## Ba2Bi5As [Cm]
DFT-LDA results
density of states within about 0.4 eV of the Fermi level: 0.302 states/eV per atom

## UCoAs2 [#129]
r2SCAN meta-GGA results
density of states within about 0.4 eV of the Fermi level: 0.922 states/eV per atom
spin polarisation near the Fermi level: 42.68 %
largest spin moment on one atom: 1.681 μB

## WPt9In2 [P4/mmm], Zn substituting for Pt (site 1 of 4), 11.1% Zn
HSE12s results
density of states within about 0.4 eV of the Fermi level: 0.487 states/eV per atom

## Co4GaGe3 [R3], Pd substituting for Co (next to 6 Co, 1 Ga and 6 Ge), 1 in 16
r2SCAN meta-GGA results
density of states within about 0.4 eV of the Fermi level: 0.412 states/eV per atom
spin polarisation near the Fermi level: -19.36 %
net spin moment of the cell: 9.133 μB
largest spin moment on one atom: 0.896 μB

## TiGa3O6 [R3]
r2SCAN meta-GGA results
density of states within about 0.4 eV of the Fermi level: 0.267 states/eV per atom
spin polarisation near the Fermi level: 98.39 %
largest spin moment on one atom: 0.869 μB
energy of mixing from Ga2O3 and Ti2O3 in the R-3c structure: 65.14 meV/atom

## Sc2TaC2 [#15]
vdW-DF-cx results
density of states within about 0.4 eV of the Fermi level: 0.440 states/eV per atom

## Sc3As2Te [#194]
MS-PBEl results
density of states within about 0.4 eV of the Fermi level: 0.285 states/eV per atom

## AgSn2 [#139], neutral C_i, 27-atom simulation cell
HSE06 hybrid DFT results
density of states within about 0.4 eV of the Fermi level: 0.350 states/eV per atom

## LaPt2Zn4 [#136], neutral Ar_i, 28-atom simulation cell
HSE06 hybrid DFT results
density of states within about 0.4 eV of the Fermi level: 0.288 states/eV per atom

## Ir3WO8 [Immm]
r2SCAN meta-GGA results
density of states within about 0.4 eV of the Fermi level: 0.417 states/eV per atom

## pyrite IrO2
MVS results
density of states within about 0.4 eV of the Fermi level: 0.617 states/eV per atom

## Sn4GeSi9 [#8], neutral V_Si (site 8 of 9), 42-atom simulation cell
DFT (PBEsol) results
remark: doubtful: a label or description may not fit the structure that was computed
density of states within about 0.4 eV of the Fermi level: 0.186 states/eV per atom